Calculated properties

Task: estimate the r2SCAN result for MnFeGe in P-62m, hexagonal.
Answer: average interband contribution to Im(ε) in the 800–2500 nm range 30

Task: estimate the r2SCAN result for MgAu3 in P63/mmc, hexagonal.
Answer: average interband contribution to Im(ε) in the 800–2500 nm range 41